{"formula": "rutile-type TiO2 with 2 Ga and 1 W substituted on the Ti sublattice per 8-formula-unit cell", "case": "lowest-energy configuration in the search, zero-stress geometry, symmetry C2, a ≤ b along the parent rutile axes", "xc": "PBEsol on r²SCAN+rVV10 geometries", "remark": "not checked against measurements", "mean Born effective charge Z*aa of Ga [e]": 4.19, "mean Born effective charge Z*bb of Ga [e]": 4.19, "Born effective charge along c averaged over all Ga ions [e]": 4.14, "mean Born effective charge Z*aa of O [e]": -2.78, "mean Born effective charge Z*bb of O [e]": -2.78, "Born effective charge along c averaged over all O ions [e]": -3.18}